Computed values

Zr5TaC6 [No. 12] by r²SCAN -> coherence length without defects in r2SCAN 4832 nm, London penetration depth without defects in r2SCAN 51 nm, product of λ and the phonons' mean square energy in r2SCAN 870 meV², logarithmic mean energy of the phonons that couple in r2SCAN 37.9 meV
DyAuIn2 [No. 139] by r²SCAN -> coherence length without defects in r2SCAN 7355 nm, London penetration depth without defects in r2SCAN 46 nm, product of λ and the phonons' mean square energy in r2SCAN 40 meV², logarithmic mean energy of the phonons that couple in r2SCAN 8.3 meV
LaRhPdGe2 [No. 129] by r²SCAN -> coherence length without defects in r2SCAN 2022 nm, London penetration depth without defects in r2SCAN 57 nm, product of λ and the phonons' mean square energy in r2SCAN 88 meV², logarithmic mean energy of the phonons that couple in r2SCAN 11.9 meV
ThNbC2 [No. 62] by r²SCAN -> coherence length without defects in r2SCAN 345 nm, London penetration depth without defects in r2SCAN 84 nm, product of λ and the phonons' mean square energy in r2SCAN 703 meV², logarithmic mean energy of the phonons that couple in r2SCAN 30.3 meV, thermodynamic critical field at 0 K 9 mT
LaGe [Cmcm] by r²SCAN -> coherence length without defects in r2SCAN 471 nm, London penetration depth without defects in r2SCAN 81 nm, product of λ and the phonons' mean square energy in r2SCAN 98 meV², logarithmic mean energy of the phonons that couple in r2SCAN 12.6 meV
Y2SbSe [Pmmn] by r²SCAN -> coherence length without defects in r2SCAN 3671 nm, London penetration depth without defects in r2SCAN 54 nm, product of λ and the phonons' mean square energy in r2SCAN 85 meV², logarithmic mean energy of the phonons that couple in r2SCAN 13.2 meV
Pm3CO2 [C2/c] by r²SCAN -> coherence length without defects in r2SCAN 2134 nm, London penetration depth without defects in r2SCAN 52 nm, product of λ and the phonons' mean square energy in r2SCAN 507 meV², logarithmic mean energy of the phonons that couple in r2SCAN 29.0 meV
HoRh2Ge2 [No. 139] by r²SCAN -> coherence length without defects in r2SCAN 1035 nm, London penetration depth without defects in r2SCAN 56 nm, product of λ and the phonons' mean square energy 164 meV², logarithmic mean energy of the phonons that couple in r2SCAN 15.6 meV
Sc5Se6 [No. 12] by r²SCAN -> coherence length without defects in r2SCAN 2063 nm, London penetration depth without defects in r2SCAN 59 nm, product of λ and the phonons' mean square energy in r2SCAN 168 meV², logarithmic mean energy of the phonons that couple in r2SCAN 18.8 meV
Ba3Sn5 [No. 63] by r²SCAN -> coherence length without defects in r2SCAN 497 nm, London penetration depth without defects in r2SCAN 114 nm, product of λ and the phonons' mean square energy 52.3 meV², logarithmic mean energy of the phonons that couple in r2SCAN 9.0 meV
Pb2Pr4Cl3 [No. 164] by r²SCAN -> coherence length without defects in r2SCAN 521 nm, London penetration depth without defects in r2SCAN 117 nm, product of λ and the phonons' mean square energy in r2SCAN 62 meV², logarithmic mean energy of the phonons that couple in r2SCAN 8.9 meV
Er3Ni6Sn5 [No. 71] by r²SCAN -> coherence length without defects in r2SCAN 590 nm, London penetration depth without defects in r2SCAN 69 nm, product of λ and the phonons' mean square energy in r2SCAN 95 meV², logarithmic mean energy of the phonons that couple 11.3 meV
Cu7Ge3 [No. 12] by r²SCAN -> coherence length without defects in r2SCAN 4233 nm, London penetration depth without defects in r2SCAN 33 nm, product of λ and the phonons' mean square energy in r2SCAN 95 meV², logarithmic mean energy of the phonons that couple in r2SCAN 13.1 meV
Ti4SiN2 [No. 63] by r²SCAN -> coherence length without defects in r2SCAN 483 nm, London penetration depth without defects in r2SCAN 77 nm, product of λ and the phonons' mean square energy in r2SCAN 600 meV², logarithmic mean energy of the phonons that couple 31.2 meV
Ho2RuZn3 [No. 166] by r²SCAN -> coherence length without defects in r2SCAN 1005 nm, London penetration depth without defects in r2SCAN 51 nm, product of λ and the phonons' mean square energy in r2SCAN 82 meV², logarithmic mean energy of the phonons that couple 11.5 meV
Sr3Cu4Ge4 [No. 71] by r²SCAN -> coherence length without defects in r2SCAN 1917 nm, London penetration depth without defects in r2SCAN 60 nm, product of λ and the phonons' mean square energy in r2SCAN 86 meV², logarithmic mean energy of the phonons that couple in r2SCAN 11.5 meV
Zr3Al [Pm-3m] by r²SCAN -> coherence length without defects in r2SCAN 554 nm, London penetration depth without defects in r2SCAN 63 nm, product of λ and the phonons' mean square energy 147.4 meV², logarithmic mean energy of the phonons that couple in r2SCAN 16.6 meV